DFT results

We ran r²SCAN on an O atom (bonded to 3 In and 1 Zn; 3.30 Å from the defect) at an O vacancy (charge +2; the missing O was bonded to 3 In and 1 Ga; nearest metals Ga at 1.6 Å, In at 2.1 Å, In at 2.5 Å, In at 2.8 Å and In at 3.3 Å) in amorphous In-Ga-Zn oxide (In:Ga:Zn = 4:1:1) (remark: such values missed their lab check; a learned potential made the glass) and found that its electric quadrupole coupling constant C_Q of the O-17 nucleus is 2.09 MHz and its EFG asymmetry parameter η is 0.78.
When an O atom (bonded to 3 In and 1 Zn; 3.52 Å from the defect) at an O vacancy holding two H (charge +2; as one H on metal and a hydroxyl; the missing O was bonded to 4 In; nearest metals In at 2.0 Å, In at 2.1 Å, In at 2.4 Å, In at 2.6 Å and In at 3.5 Å) in amorphous oxide of In and Zn in the atomic ratio 1:1 is calculated with r²SCAN (remark: such values missed their lab check; a learned potential made the glass), the electric quadrupole coupling constant C_Q of the O-17 nucleus is 2.70 MHz and the EFG asymmetry parameter η is 0.49.
We ran LAK on r2SCAN geometries on an O atom (bonded to 2 In and 1 Zn; 3.25 Å from the defect) at an O vacancy holding one H (charge -1; as H on metal; the missing O was bonded to 2 In and 1 Ga; nearest metals In at 1.9 Å, Ga at 2.1 Å, In at 2.3 Å, Zn at 2.7 Å and Zn at 3.2 Å) in amorphous In-Ga-Zn oxide (In:Ga:Zn = 2:1:1) (remark: such values missed their lab check; a learned potential made the glass; it may ionize in a larger cell; metals trap two of the electrons, and in HSE06 such forms are almost never as stable as charge +1) and found that its electric quadrupole coupling constant C_Q of the O-17 nucleus is -4.89 MHz.
We ran HSE06 on r2SCAN geometries on an O atom (bonded to 1 In and 2 Ga; 3.93 Å from the defect) at interstitial H (charge -1; as a hydroxyl; nearest metals Ga at 2.4 Å, In at 2.5 Å, Zn at 2.7 Å, In at 2.9 Å and In at 3.0 Å) in a-InGaZnO4 at a low density of 4.75 g/cm³ (remark: such values missed their lab check; a learned potential made the glass; metals trap two of the electrons, and in HSE06 such forms are almost never as stable as charge +1) and found that its electric quadrupole coupling constant C_Q of the O-17 nucleus is 5.61 MHz.
We ran r2SCAN with semicore states on an O atom (bonded to 1 Ga and 3 Zn at 1.86 to 2.03 Å) in a-InGaZnO (In:Ga:Zn = 1:1:4) (pristine structure from quench run 3) (remark: such values missed their lab check; a learned potential made the glass) and found that its electric quadrupole coupling constant C_Q of the O-17 nucleus is -2.66 MHz.
When an O atom (bonded to 1 In and 3 Zn; 3.28 Å from the defect) at interstitial H (charge +1; as a hydroxyl; nearest metals Zn at 2.4 Å, Zn at 2.4 Å, Zn at 2.5 Å, Zn at 2.9 Å and Zn at 2.9 Å) in amorphous oxide of In and Zn in the atomic ratio 1:3 is calculated with LAK on r2SCAN geometries (remark: such values missed their lab check; a learned potential made the glass; the sign means little, as η is near 1), the electric quadrupole coupling constant C_Q of the O-17 nucleus is -2.95 MHz.
When an O atom (bonded to 2 In and 2 Zn at 1.91 to 2.27 Å) in amorphous In-Ga-Zn oxide (In:Ga:Zn = 5:1:3) (defect-free, quenched sample 2) is calculated with HSE06 on r2SCAN geometries (remark: such values missed their lab check; a learned potential made the glass), the electric quadrupole coupling constant C_Q of the O-17 nucleus is 2.13 MHz.
We ran r2SCAN with semicore states on an O atom (bonded to 4 Ga at 1.91 to 2.13 Å) in amorphous Ga-Zn oxide (Ga:Zn = 5:1) (defect-free, quenched sample 1) (remark: such values missed their lab check; a learned potential made the glass) and found that its electric quadrupole coupling constant C_Q of the O-17 nucleus is 1.60 MHz.
When an O atom (bonded to 3 In and 1 Ga at 1.97 to 2.18 Å) in a-InGaZnO (In:Ga:Zn = 3:1:2) (pristine structure from quench run 6) is calculated with HSE06 on r2SCAN geometries (remark: such values missed their lab check; a learned potential made the glass), the electric quadrupole coupling constant C_Q of the O-17 nucleus is -1.43 MHz.
When an O atom (bonded to 2 Ga and 2 Zn at 1.95 to 2.02 Å) in amorphous In-Ga-Zn oxide (In:Ga:Zn = 1:4:1) (defect-free, quenched sample 2) is calculated with r2SCAN with semicore states (remark: such values missed their lab check; a learned potential made the glass), the electric quadrupole coupling constant C_Q of the O-17 nucleus is 3.10 MHz.
We ran r²SCAN on an O atom (bonded to 3 In and 1 Zn; 2.99 Å from the defect) at an O vacancy (charge 0; the missing O was bonded to 3 In; nearest metals In at 1.7 Å, In at 1.8 Å, In at 2.8 Å, In at 3.3 Å and In at 3.7 Å) in amorphous In-Zn oxide (In:Zn = 2:1) (remark: such values missed their lab check; a learned potential made the glass) and found that its electric quadrupole coupling constant C_Q of the O-17 nucleus is -1.59 MHz and its EFG asymmetry parameter η is 0.28.
When an O atom (bonded to 4 In; to 3 In without the defect; 3.41 Å from the defect) at an O vacancy holding two H (charge +2; as one H on metal and a hydroxyl; the missing O was bonded to 3 In; nearest metals In at 2.1 Å, In at 2.1 Å, In at 2.3 Å, In at 3.4 Å and In at 3.6 Å) in amorphous oxide of In and Zn in the atomic ratio 5:1 is calculated with r²SCAN (remark: such values missed their lab check; a learned potential made the glass; includes a lasting rearrangement of the glass), the electric quadrupole coupling constant C_Q of the O-17 nucleus is 4.52 MHz and the EFG asymmetry parameter η is 0.38.